Compound  Space group  Method  Energy of mixing from Zn2SSe and Mg2SSe in the Pmn21 structure [meV/atom]
ordered Mg0.5Zn0.5S0.5Se0.5  #6  HSE06 hybrid DFT  11.27
Mg3ZnS2Se2  Pm  HSE06 hybrid DFT  14.71